Computed values

[r2SCAN + defect scattering theory] calcium disilicide in R-3m (remark: not checked against measurements): Δρ0 per at.% excess Ca, Si(6c)-vacancy-compensated, dilute limit, site with NN Si at 2.38 Å = 264 μΩ cm, dilute-limit residual resistivity increase per at.% of excess Si, off-stoichiometry accommodated by vacancies on the Ca sublattice = 59.5 μΩ cm